With HSE06 hybrid DFT, we obtain for Cu2ZrSTe2 (C2/m) a calculated minimum direct energy gap of 1.028 eV.
With DFT (PBEsol), we obtain for CsAg3Se2 (P-3m1) a directional harmonic mean hole mass ⟨1/m_h*⟩⁻¹ of 0.514 m₀, a G_Hill of 7.57 GPa, an E_VRH of 18.88 GPa, an elastic modulus C11 of 34.04 GPa and an elastic modulus C12 of 11.34 GPa.
With vdW-DF-cx, we obtain for LaCuAl (P-62m) a density of electronic states g(E) within roughly 0.2 eV on either side of the Fermi level of 0.664 states/eV per atom.
Calculations on Cd2SnSe2S2 (Fmm2) with DFT (PBEsol) (remark: doubtful) yield an ε_∞ (isotropic average) of 6.924 and a n_∞ (orientational average) of 2.631.
With DFT (PBEsol), we obtain for AlB4N5 (Imm2) (at 6 GPa) (remark: without LO-TO splitting) a top zone-centre optical mode of 1159 cm-1.
Calculations on InAlO3 (R3m) (uniaxial strain ε = +1.5% along [11-20]) with DFT-LDA yield a calculated band gap of 2.11 eV.
With DFT (PBEsol), we obtain for SrGaAs (P3m1) (remark: doubtful: the gap is so narrow that the bands may be inverted) an electron effective mass of 0.30 m₀.
With DFT-LDA, we obtain for SrMg4Ge3 (P4/mmm) a formation energy from the elements of -0.43 eV atom⁻¹.
Calculations on Li2CaLa3Co3Cu3 (C2) with r2SCAN meta-GGA yield an average distance d_avg from Ca to the 7 nearest atoms of 2.964 angstrom and an average distance d_avg from Li to the 7 nearest atoms of 2.926 angstrom.
Calculations on Sn2PtSe6 (P-31m) with r2SCAN+rVV10 yield a volume of 25.2 Å^3/atom.
Calculations on Sr4ZnAu (P4/mmm) with r2SCAN meta-GGA yield a formation energy from the elements of -0.26 eV atom⁻¹.
Calculations on Hf3Sn (Pm-3n) with mBEEF yield a volume of 20.9 Å^3/atom.
Calculations on Co2AgGa2 (P-3m1) with r2SCAN meta-GGA yield a total magnetic moment per atom of 0.54 Bohr magnetons per atom.
With vdW-DF3-opt2, we obtain for AgBa2ReO6 (Fm-3m) a frequency of the lowest Γ-point optical mode (negative values denote imaginary frequencies) of -143.3 cm-1.
Calculations on Na2AgAsS4 (I-4) with DFT (PBEsol) yield a calculated minimum direct energy gap of 1.234 eV.
With r2SCAN meta-GGA, we obtain for La2TiNbGe2 (P-4m2) (under biaxial strain of +2% in the (001) plane, other dimensions fixed) a calculated band gap of 0.00 eV.
Calculations on ScBiS3 (R3c) with DFT (PBEsol) yield a static k value of 35.0.
Calculations on In4TeSe2S (Cm) (-1.5% equibiaxial strain in (100)) with r2SCAN+D3(BJ) yield a calculated minimum direct energy gap of 1.122 eV.
Calculations on SnGe2Si5 (Pmm2) (-1.2% equibiaxial strain in (100)) with r2SCAN meta-GGA yield a maximum distance from Ge to its first-shell neighbors of 2.409 angstrom and a lattice strain Δd/d_0 of the (100) planes of 0.596 %.
Calculations on ZnNbF6 (P312) (+1.6% equibiaxial strain in (0001)) with PET-OMAD-S (machine-learned potential) (remark: without LO-TO splitting) yield a top zone-centre optical mode of 593 cm-1.
With HSE06 hybrid DFT, we obtain for Ti2WIn (P4/mmm) (+2% uniaxial strain along [110]) a calculated band gap of 0.00 eV.
Calculations on BaSrCa2P2O (I4mm) (uniaxial strain ε = -0.5% along [001]) with HISS yield a frequency of the lowest Γ-point optical mode (negative values denote imaginary frequencies) of 84.68 cm-1.
Calculations on Hg3Se2Te (P3m1) with r2SCAN meta-GGA yield a mass density of 7.797 g/cm^3, a nearest-neighbor distance averaged over all atoms of 2.700 angstrom, a lattice parameter along the a axis of 4.467 angstrom, a lattice parameter c of 10.94 angstrom and a mean distance between the mercury site and the 4 closest atoms of 2.737 angstrom.
With MS2, we obtain for MgZrGa2 (P4/mmm) a density of electronic states g(E) within roughly 0.2 eV on either side of the Fermi level of 0.303 states/eV per atom and an average Fermi velocity of 7.217 10⁵ m/s.